Simulation summary

| formula | space group | theory | remark | E_form [eV/atom] |
|---|---|---|---|---|
| BaMgC2N4 | R-3m, rhombohedral | LDA | doubtful: it includes the strain energy of another functional's geometry | -0.72 |
| Ba4MgO5 | I4/m, tetragonal | rSCAN | - | -2.65 |